| Compound | Symmetry | Case | Theory | Remark | Energy measured from that of the Pm ordering with an unlike-pair fraction of 46% [meV atom⁻¹] |
|---|---|---|---|---|---|
| HfTiZr2O2 | Cm, no. 8 | - | HSE06 | doubtful: it includes the strain energy of another functional's geometry | -3.998 |
| ScGaAl2N4 | P1, no. 1 | - | PBEsol | - | -1.536 |
| ZnAl2SnN4 | Pm, no. 6 | ordering with Pm symmetry, 62% of pairs unlike | RPA@r2SCAN | - | 2.973 |